DFT results

With r2SCAN+rVV10, we obtain for Ce-alloyed polar Pca2₁ HfO₂ with Ce on 6.25% of cation sites ((001) film, +1% biaxial strain, one Hf₃₀Ce₂O₆₄ SQS) a mean Born effective charge of Ce of 5.45 e, a mean Born effective charge of Hf of 5.23 e and a mean Born effective charge of O of -2.62 e.

With PBEsol ΔSCF on r2SCAN+rVV10 geometries, we obtain for a Cl atom (bonded to Si, and to Zn of the surface; accepting an H bond from O) of intact adsorbed SiCl4 on amorphous InGaZnO₄ with 6.9 OH groups/nm² (coverage = 0.86/nm2) (remark: its lab check passed, but had no case like this; one small patch, and a learned potential made the glass; the surface is metastable, as it has a lower form; at best metastable, as a reacted form is lower) a core-level Cl 2p3/2 binding energy (from the vacuum level of the adsorbate-free surface, calibrated to one measured line) of 203.50 eV.

Calculations on C49 TiSi₂ (r2SCAN-relaxed structure, a < c < b) with HSE06 + Boltzmann transport with a constant mean free path (remark: the same calculation in r2SCAN missed its lab check; a component's sign depends on the scattering that is assumed; so anisotropic that a polycrystal's value can lie far from the mean) yield an ordinary weak-field Hall coefficient at 295 K (negative if electron-like) (field along a) of -8.47 ×10⁻¹⁰ m³/C, an ordinary weak-field Hall coefficient at 295 K (negative if electron-like) (field along b) of 0.016 ×10⁻¹⁰ m³/C, an ordinary weak-field Hall coefficient at 295 K (negative if electron-like) (field along c) of -0.788 ×10⁻¹⁰ m³/C and an ordinary weak-field Hall coefficient at 295 K (negative if electron-like) (averaged over directions) of -3.08 ×10⁻¹⁰ m³/C.

With PBEsol, we obtain for Er-doped layered hexagonal GaN (33.3% of cation sites, layers held flat) (fully relaxed, single Ga₃₂Er₁₆N₄₈ SQS) (remark: not checked against measurements) a lattice constant a of 3.532 Å and a lattice constant c of 4.738 Å.

Calculations on Al_Nb–V_Nb defect complex in Al₃Nb [#139] (D0_22 structure) with r2SCAN (remark: this method missed its lab check on diffusion in compounds) yield an effective formation energy (stoichiometric crystal at 300 °C) of 4.61 eV.

Calculations on Pca2₁ Hf₀.₅Zr₀.₅O₂ with 6.25% Y on cation sites, compensated by vacancies on 1.56% of O sites (film orientation (111), biaxial strain -3%, alloy model: one Hf₁₅Zr₁₅Y₂O₆₃ SQS, domain state: single, tensor axes: 1 = long axis, 3 = P direction from the fluorite reference) with r2SCAN+rVV10 yield a clamped-ion piezoelectric constant e33 of 0.61 C/m², an internal-strain part of the piezoelectric constant e33 of -2.95 C/m² and a clamped-ion elastic constant C33 of 469 GPa.

Calculations on the etch step (*O)3Si(OH) + HF(g) → (*O)3SiF + H2O(g) (HF replacing OH) on amorphous SiO₂ with an OH coverage of 4.1 nm⁻² (Si site with initial Si–O bond lengths of 1.60, 1.63, 1.64 and 1.64 Å, cell area 1.45 nm²) with ωB97M-V//r2SCAN+rVV10 with a CCSD(T) cluster correction (remark: not checked against measurements; one patch of a glass that a learned potential made; one site of one small amorphous model; the surface is metastable, as it has a lower form) yield an adsorption energy before reaction (negative if bound) of -0.47 eV, a reaction energy (from the separated reactants to the separated products) of -0.23 eV, a reaction energy (from the separated reactants to the adsorbed products, before desorption) of -0.53 eV and a desorption energy of the gaseous product of 0.30 eV.

Calculations on an O atom (neighbours Ga at 1.88 Å (which has 4 O), In at 2.05 Å (5 O), In at 2.06 Å (5 O); 2.43 Å from the defect) at an O vacancy (charge 0; the missing O was bonded to 3 In and 1 Zn; nearest metals Zn at 1.8 Å, In at 2.1 Å, In at 2.6 Å, In at 2.7 Å and Ga at 3.1 Å) in a-In–Ga–Zn–O with cation ratio In:Ga:Zn = 4:2:3 with r2SCAN (remark: not checked against measurements; a learned potential made the glass; with the core hole its sign may differ) yield an initial-state O 1s binding-energy shift (relative to its element's mean in the defect-free film) of 0.09 eV and an initial-state O 1s binding-energy shift (relative to the same atom without the defect) of 0.54 eV.